DFT-r2SCAN run on orthorhombic TiAlAs [No. 43], +2.4% equibiaxial strain in (001) finished: DOS within ~0.2 eV of EF = 0.339 states/eV per atom, strain energy = 17.43 meV atom⁻¹, direction-averaged in-plane stress σip (positive for tension) = 7.238 GPa
DFT-r2SCAN run on orthorhombic SnMoO4F2 [No. 47], P = 6 GPa finished: DOS within ~0.2 eV of EF = 0.226 states/eV per atom
DFT-PBEsol run on trigonal PdNi [No. 164] finished: DOS within ~0.2 eV of EF = 1.962 states/eV per atom, mean carrier speed at the Fermi energy = 2.055 10⁵ m/s, spin polarisation of the electronic states near the Fermi level = -74.10 %, largest local spin magnetic moment μ_spin = 0.786 μ_B
optB88-vdW run on NbMoSe4 [P-6m2] finished: DOS within ~0.2 eV of EF = 0.500 states/eV per atom
DFT-PBE run on Pb2GeSi [R3m] finished: DOS within ~0.2 eV of EF = 0.558 states/eV per atom, mean carrier speed at the Fermi energy = 7.419 10⁵ m/s
DFT (LDA) run on rhombohedral Ru2NbN2 [No. 160], in the Hf2NbN2 lattice finished: DOS within ~0.2 eV of EF = 0.807 states/eV per atom
DFT (LDA) run on LaNdH6 [R-3m], +1.5% biaxial strain in the (0001) plane finished: DOS within ~0.2 eV of EF = 0.788 states/eV per atom, spin polarisation of the electronic states near the Fermi level = 96.94 %, largest local spin magnetic moment μ_spin = 2.953 μ_B, strain energy = 2.747 meV atom⁻¹, direction-averaged in-plane stress σip (positive for tension) = 3.281 GPa
DFT-r2SCAN run on hexagonal close-packed zirconium, under +2.25% shear between [0001] and [1-100] finished: DOS within ~0.2 eV of EF = 0.845 states/eV per atom, mean carrier speed at the Fermi energy = 3.700 10⁵ m/s
DFT-PBE run on monoclinic IrPt2Te6 [No. 12] finished: DOS within ~0.2 eV of EF = 0.232 states/eV per atom
DFT-r2SCAN run on TaN [P-62m] finished: DOS within ~0.2 eV of EF = 0.085 states/eV per atom, G_VRH = 198.0 GPa, Young's modulus (Voigt–Reuss–Hill average) = 494.2 GPa, C11 = 563.6 GPa, C12 = 218.2 GPa, C13 = 171.2 GPa; vs observed: Young's modulus 575.65 GPa (ε, 293 K)
DFT-PBE run on δ1-molybdenum mononitride finished: DOS within ~0.2 eV of EF = 0.560 states/eV per atom, mean carrier speed at the Fermi energy = 6.115 10⁵ m/s
AM05 run on tetragonal Fe6PtAu [No. 123], ε_[110] = +1.5%, uniaxial finished: DOS within ~0.2 eV of EF = 1.014 states/eV per atom, spin polarisation of the electronic states near the Fermi level = -64.64 %, largest local spin magnetic moment μ_spin = 2.625 μ_B
DFT-PBEsol run on tetragonal BaPd2CSe [No. 99], -1% equibiaxial strain in (100) finished: DOS within ~0.2 eV of EF = 0.357 states/eV per atom, strain energy = 1.464 meV atom⁻¹, direction-averaged in-plane stress σip (positive for tension) = -1.038 GPa
DFT-PBE run on tetragonal V2RuFe [No. 123], -1.6% equibiaxial strain in (100) finished: DOS within ~0.2 eV of EF = 1.193 states/eV per atom, spin polarisation of the electronic states near the Fermi level = 42.16 %, largest local spin magnetic moment μ_spin = 1.299 μ_B
DFT-PBEsol run on orthorhombic ordered PtGe0.5Si0.5 [No. 26], ε = +2.4% along [001], all other strain components zero finished: DOS within ~0.2 eV of EF = 0.239 states/eV per atom, strain energy = 6.594 meV atom⁻¹, stress along the uniaxial loading direction (positive for tension) = 5.571 GPa
DFT (LDA) run on A15 Nb3Ir finished: DOS within ~0.2 eV of EF = 0.704 states/eV per atom